1. orthorhombic Ag3Sn, (100) face, 7.2 Å thick: GGA-PBEsol electron work function 4.5 eV
2. orthorhombic NiCu3 (space group Pmmn), (001) face, 4.3 Å thick: GGA-PBEsol electron work function 4.9 eV
3. HfIr5Al4 (space group P4/mmm), (110) surface, 4.2 Å film: HSE06 electron work function 4.7 eV
4. hexagonal Pt3Sn (space group P6_3/mmc), (0001) face, 4.6 Å thick: vdW-DF2 electron work function 5.2 eV
5. tetragonal Ti2WGe2 (space group P4/mbm), (101) face, 12.3 Å thick: HSE06 electron work function 4.0 eV
6. La2IrRhB2N2 (space group P-4m2), (001) surface, 15.0 Å film: GGA-PBEsol electron work function 2.1 eV
7. trigonal Fe2Ga3 (space group P-3m1), (0001) face, 14.6 Å thick: GGA-PBEsol electron work function 4.5 eV
8. orthorhombic PdAg3 (space group Pmmn), (100) face, 7.0 Å thick: HSE06 (remark: doubtful) electron work function 4.4 eV